Calculated properties

Q: What does MACE-MPA-0+D3(BJ) (machine-learned potential) give for Ga₇AlTeSe₇ in P3m1, no. 156?
A: The elastic constant C44 is 13.88 GPa and the Poisson's ratio (Hill average) is 0.262.

Q: What does vdW-DF-cx give for K₄IrS₄ in C2/m, no. 12 (remark: not the ground state)?
A: The net magnetic moment is 0.3 μB/atom.

Task: estimate the DFT-PBEsol result for SrSiNbVO8 in P3.
Answer: calculated band gap 3.0 eV

Task: estimate the vdW-DF-cx result for Fe2Pt3Pd7 in C2/m (+1.8% shear strain between [010] and [100]).
Answer: density of states within about 0.4 eV of the Fermi level 1.035 states/eV per atom, spin polarisation near the Fermi level -22.25 % and largest spin moment on one atom 3.214 μB